Simulation summary

Task: estimate the r2SCAN+D4 result for MgZnTe2 (P-4m2) (-2.25% biaxial strain in the (001) plane, other dimensions held).
Answer: minimum optical phonon frequency ω_min at the Γ point (imaginary modes negative) 39.33 1/cm, mean clamped-ion dielectric constant 6.244, n_avg (long-wavelength limit, mean over directions) 2.499 and n_e − n_o -0.031